Computed values

LDA gives CuAgCdSnSSe3 (P1, #1) a mean atomic volume of 24.0 Å³ per atom.
PET-OMAD-S (machine-learned potential) predicts that HgBe4Se4Te (Imm2) has a mean atomic volume of 20.0 Å³ per atom.
EAM (force field) predicts that Ta10MoW (P-1, #2) has a mean atomic volume of 17.6 Å³ per atom.
LDA gives In3GaSbAs3 (Amm2) a mean atomic volume of 27.4 Å³ per atom.
SevenNet-0 (machine-learned potential) predicts that V3Mn6Zn2Cd (Cmmm, #65) (remark: doubtful: it relaxed to a cell whose proportions differ from the given one's by over 8%) has a mean atomic volume of 13.3 Å³ per atom.
HSE12 gives FrKBrCl (P2/m) a mean atomic volume of 41.4 Å³ per atom.
HSE predicts that Bi3GaO (Pm-3m, #221) has a mean atomic volume of 24.1 Å³ per atom.
HSE predicts that PtNiGe (P4/nmm, #129) has a mean atomic volume of 13.4 Å³ per atom.